Computed values

## single adatom of In at a step of type A (square microfacet) on Al(111)
transition-state theory on PBEsol with r2SCAN+rVV10's prefactor results
remark: the same calculation in r2SCAN+rVV10 missed its lab check on barriers; the prefactor is assumed, and may be tenfold off; only a scale, as the barrier is under 3 kT
rate per path of descending the step by exchange (400 °C): 4.9e+10 s⁻¹

## Sb/Pd(111) (single adatom, B step, triangular microfacet)
transition-state theory on r2SCAN+rVV10 with PBEsol's prefactor results
remark: this method missed its lab check on barriers; the slab's magnetism may be an artefact; the prefactor is assumed, and may be tenfold off; only a scale, as the barrier is under 3 kT
rate per path of descending the step by exchange (25 °C): 3.7e+11 s⁻¹
rate per path of descending the step by exchange (100 °C): 5.3e+11 s⁻¹
rate per path of descending the step by exchange (250 °C): 8e+11 s⁻¹
rate per path of descending the step by exchange (400 °C): 1e+12 s⁻¹

## single adatom of Fe at a step of type A (square microfacet) on Pt(111)
transition-state theory on RPBE with PBEsol's prefactor results
remark: the same calculation in r2SCAN+rVV10 missed its lab check on barriers; the prefactor is assumed, and may be tenfold off
rate per path of descending the step by exchange (25 °C): 4.5e+07 s⁻¹
rate per path of descending the step by exchange (100 °C): 4.3e+08 s⁻¹
rate per path of descending the step by exchange (250 °C): 5.6e+09 s⁻¹
rate per path of descending the step by exchange (400 °C): 2.3e+10 s⁻¹

## single adatom of Mn at a step of type A (square microfacet) on Hf(0001)
transition-state theory on r2SCAN+rVV10 with PBEsol's prefactor results
remark: this method missed its lab check on barriers; the search for paths was incomplete; a saddle lies slightly off the traced path; functionals disagree on its spin; the slab's magnetism may be an artefact; the prefactor is assumed, and may be tenfold off
rate per path of descending the step by exchange (25 °C): 2.8e-06 s⁻¹
rate per path of descending the step by exchange (100 °C): 0.010 s⁻¹
rate per path of descending the step by exchange (250 °C): 120 s⁻¹
rate per path of descending the step by exchange (400 °C): 22000 s⁻¹